First-principles data

monoclinic Ca1 Cr1 Ge2 O6 (P2₁/c) by r²SCAN+U -> average Bader volume of Ca 12.1 Å^3, average Bader volume of Cr 10.2 Å^3, average Bader volume of Ge 7.5 Å^3, average Bader volume of O 13.9 Å^3
rhombohedral BaTiO₃ (R3m) by r²SCAN -> average Bader volume of Ba 20.6 Å^3, average Bader volume of Ti 7.1 Å^3, average Bader volume of O 12.5 Å^3
cubic Ho1 Li1 Pt1 Sn1 (F4̄3m) by r²SCAN -> average Bader volume of Li 3.6 Å^3, average Bader volume of Ho 16.3 Å^3, average Bader volume of Pt 28.1 Å^3, average Bader volume of Sn 26.0 Å^3
monoclinic Ba2 In2 Mg1 P4 (C2/m) by r²SCAN+rVV10 -> average Bader volume of Ba 27.1 Å^3, average Bader volume of Mg 6.9 Å^3, average Bader volume of In 19.8 Å^3, average Bader volume of P 32.4 Å^3
orthorhombic Au2 Y1 (Cmcm) by r²SCAN -> average Bader volume of Y 14.8 Å^3, average Bader volume of Au 24.5 Å^3
C12H19Cl3O3Si2 (P-1) by r²SCAN+rVV10 -> average Bader volume of H 6.5 Å^3, average Bader volume of Si 4.5 Å^3, average Bader volume of C 10.7 Å^3, average Bader volume of O 13.8 Å^3, average Bader volume of Cl 32.8 Å^3
monoclinic Al1 Ge2 Nd1 O7 (P2₁/c) by r²SCAN -> average Bader volume of Nd 15.7 Å^3, average Bader volume of Al 3.5 Å^3, average Bader volume of Ge 7.7 Å^3, average Bader volume of O 14.2 Å^3
orthorhombic Ce3 Ni4 Si4 (Immm) by r²SCAN -> average Bader volume of Ce 19.5 Å^3, average Bader volume of Ni 15.3 Å^3, average Bader volume of Si 17.3 Å^3